DFT results

We ran r2SCAN on Zn2HfSnO6 (P21/c) (remark: doubtful) and found that its m$_{h}$* (harmonic average over directions) is 1.524 mₑ.
When LaGaTe2 (Pmc21) is calculated with HISS, the m$_{h}$* (harmonic average over directions) is 0.327 mₑ, the G$_{VRH}$ is 34.83 GPa, the Young's modulus (Voigt–Reuss–Hill average) is 85.81 GPa, the highest Gamma-point phonon wavenumber of the calculated cell is 194.8 cm⁻¹, the Poisson's ratio (Hill) is 0.232 and the polycrystalline P-wave velocity is 3.901 km/s.